Computed values

As-vacancy defect near the interface between HfO₂ and GaAs(110), 0.9 Å into the GaAs from interface 1, the upper (110) face of GaAs against HfO₂, site bonded to 3 Ga + 1 Hf by DFT-HSE06 (remark: one site in one model; shallow levels aren't counted; includes a wider rearrangement of the stack; the defect moves or rebonds away from this site) → lowest-energy charge state with the Fermi level at the GaAs valence band edge 1 e, lowest-energy charge state with the Fermi level at the GaAs CBM -3 e
a regular As-As bond with added O near the interface of Al2O3 on As-terminated GaAs(001), 1.0 Å into the GaAs from interface 1, the upper As-terminated (001) face of GaAs against Al2O3 by HISS (remark: one site in one model; shallow levels aren't counted; the passivant doesn't stay bonded at the defect; the defect moves or rebonds away from this site; includes a wider rearrangement of the stack) → lowest-energy charge state with the Fermi level at the GaAs valence band edge 0.00 e, lowest-energy charge state with the Fermi level at the GaAs CBM -2 e